* TlBiS2 (No. 166): hybrid DFT (HSE06) theoretical band gap 0.9 eV [measured: band gap 0.4 eV]
* PbZrO4 (P2/c): an optimally tuned hybrid with spin-orbit coupling theoretical band gap 3.6 eV
* ZnBe3Te4 (No. 215): G0W0 with spin-orbit coupling theoretical band gap 2.9 eV
* Nb2SbO6F (Imma): hybrid DFT (HSE06) theoretical band gap 3.1 eV
* alpha-LiGaO2: evGW0 theoretical band gap 7.2 eV [measured: LiGaO2 (orthorhombic, Pna21): band gap 5.6 eV]
* AgSbO3 (C2/m): DFT (r2SCAN) theoretical band gap 0.7 eV [measured: AgSbO3 (phase not stated): band gap 2.3 eV]
* Cs2Ti4O9 (C2/m): hybrid DFT (HSE06) theoretical band gap 4.8 eV
* NaFe2GeN (No. 63): DFT (r2SCAN) theoretical band gap 0.0 eV
* monoclinic NiP2: hybrid DFT (HSE06) theoretical band gap 1.1 eV [measured: band gap 0.5 eV (monoclinic, polycrystal, thermal gap extrapolated to 0 K, resistivity vs temperature)]
* BaCu3S3 (No. 62): r²SCAN+rVV10 theoretical band gap 0.0 eV
* Ba2InOsO6 (No. 225): hybrid DFT (HSE06) theoretical band gap 2.4 eV
* BeTe (F-43m): hybrid DFT (HSE06) theoretical band gap 2.7 eV [measured: band gap 2.8 eV (indirect)]
* CaY2Se4 (No. 10): DFT (r2SCAN) theoretical band gap 1.5 eV
* Ag2BeSnTe4 (No. 121): r²SCAN+rVV10 theoretical band gap 0.0 eV
* Cs2NaVO4 (No. 11): hybrid DFT (HSE06) theoretical band gap 5.6 eV
* Ba10Gd3Y2Cu15O35 (No. 47): DFT (r2SCAN) theoretical band gap 0.0 eV
* AgCd2AlS4 (Pmn21): hybrid DFT (HSE06) theoretical band gap 2.6 eV
* CuP4Se4I (Cmce): hybrid DFT (HSE06) theoretical band gap 2.5 eV
* zinc-blende CoO (F-43m): hybrid DFT (HSE06) theoretical band gap 2.4 eV
* AgZn2BO4 (No. 121): hybrid DFT (HSE06) theoretical band gap 2.1 eV
* CaCd2O3 (No. 44): hybrid DFT (HSE06) theoretical band gap 2.3 eV
* MnCo2Al4 (No. 166): DFT (r2SCAN) theoretical band gap 0.0 eV
* SrAlSiN3 (No. 4): hybrid DFT (HSE06) theoretical band gap 4.6 eV
* Ba6Y2Al4O15 (No. 13): G0W0 with spin-orbit coupling theoretical band gap 6.3 eV
* Mg4TeSe2S (No. 121): DFT (r2SCAN) theoretical band gap 3.1 eV
* LiAl5S8 (No. 111): DFT (r2SCAN) theoretical band gap 2.8 eV
* Cu2CdGeTe2Se2 (Fmm2): DFT (r2SCAN) theoretical band gap 0.0 eV
* Be2Sn2As3P (C2): hybrid DFT (HSE06) theoretical band gap 1.4 eV
* Ca2SnSe4 (No. 65): G0W0 with spin-orbit coupling theoretical band gap 1.6 eV
* zircon-type LuCrO4: hybrid DFT (HSE06) theoretical band gap 2.2 eV
* KSc2F7 (No. 65): DFT (r2SCAN) theoretical band gap 6.5 eV
* BaAs3 (C2/m): optB86b-vdW theoretical band gap 0.0 eV